Calculations on hexagonal InGaO3 (+2% biaxial strain in (0001), no Poisson relaxation) with mBJ yield a computed smallest direct gap of 3.642 eV. When unstrained InGaO3 (β-Ga2O3 type, C2/m) is measured, the band gap is 3.3 eV (approximate). With SevenNet-0 (machine-learned potential), we obtain for AlSc2InN4 (P4/mmm) a lowest optical phonon at the zone centre (negative if imaginary) of -329.2 cm⁻¹.